First-principles data

the reaction SiCl2N(CH3)2* → N(CH3)2* + SiCl2* on Si-terminated CoSi2(111) by optB88-vdW//rev-vdW-DF2 (remark: not checked against measurements) → reaction energy at infinite separation of the adsorbed species 0.43 eV
gaseous WCl3⁻, quintet, anion of: tungsten trichloride by PBE0-D3(BJ)//ωB97X-D3(BJ) (remark: the triplet is spin-contaminated, so the true gap may differ much) → ΔE<sub>elec</sub>(triplet − quintet) 0.57 eV
(Ca, Hf)-codoped w-GaN with Ca on 8.33% and Hf on 8.33% of cation sites, (0001)-oriented film at -2% biaxial strain, single Ga<sub>40</sub>Ca<sub>4</sub>Hf<sub>4</sub>N<sub>48</sub> special quasirandom structure by r²SCAN+rVV10 (remark: not checked against measurements) → static dielectric constant perpendicular to c at fixed strain 9.88, ε<sub>33</sub>^S (static) 11.83
amorphous Ga-Zn oxide (Ga:Zn = 5:1), Ga atom (neighbours O at 1.87, 1.89, 1.92, 2.05 and 2.18 Å; nearest metal Zn at 3.08 Å; 2.62 Å from the defect) at interstitial H (charge +1; as a hydroxyl; nearest metals Ga at 2.4 Å, Zn at 2.4 Å, Ga at 2.6 Å, Ga at 3.1 Å and Ga at 3.2 Å) by HSE06 on r²SCAN geometries (remark: such values missed their lab check; a learned potential made the glass) → C_Q (e²qQ/h) of ⁷¹Ga 16.7 MHz, η (EFG) 0.01
amorphous InGaZnO4, O atom (neighbours Ga at 1.84 Å (which has 4 O), In at 2.06 Å (4 O), In at 2.22 Å (6 O); 2.46 Å from the defect) at an O vacancy (charge +2; the missing O was bonded to 2 In and 1 Ga; nearest metals Ga at 2.1 Å, In at 2.5 Å, In at 2.5 Å, Ga at 2.6 Å and Ga at 3.3 Å), 1 eV broadening, energy scale calibrated to ZnO's measured peak by LAK with a full core hole on r²SCAN geometries (remark: not checked against measurements; a learned potential made the glass) → X-ray absorption cross-section σ at O K-edge peak 1 of 2 0.98 Mb, O K-edge XAS intensity at the top of peak 2 of 2 (as a cross section) 0.54 Mb
surface reaction CHCHCHCHC(ads) + O(ads) → CCHCHCHC(ads) + OH(ads) on Ir(211) by optB88-vdW//rev-vdW-DF2 (remark: the same calculation in rev-vdW-DF2 missed its lab check; the barrier may be far too high, as the path may not begin at the reactant's lowest pose) → activation energy relative to the separately adsorbed reactants 1.42 eV
two-Hf-backed O dangling-bond trap near the amorphous HfO<sub>2</sub>/single-layer WSe<sub>2</sub> interface, 1.2 Å into the amorphous HfO2 from interface 2, total charge 0, reaction: O-H → bare O + H on a nearby anion by RPBE (remark: one path at one site in one model; not checked against measurements) → forward activation energy 0.42 eV, energy of the transition state relative to the final state 0.18 eV, ΔE = E<sub>final</sub> − E<sub>initial</sub> 0.23 eV
clean AlN(10-10) slab, C atom (in C4H12NSi; bonded to 3 H and Si; one of 2 alike) of reacted SiMe2(NMe2)2 (split into C4H12NSi (on Al and N) and C2H6N (on Al)), at a coverage of 1.08/nm² by r²SCAN ΔSCF on r²SCAN+rVV10 geometries (remark: not checked against measurements; other products may be lower) → C 1s CLS (ref.: C bonded to 3 H and 1 Si in BDMADMS gas) -0.55 eV, initial-state C 1s binding-energy shift vs. C bound to 3 H and Si in gas-phase bis(dimethylamino)dimethylsilane 0.64 eV, C 1s final-state shift referenced to C bonded to 3 H and Si in the free Me2Si(NMe2)2 molecule -1.19 eV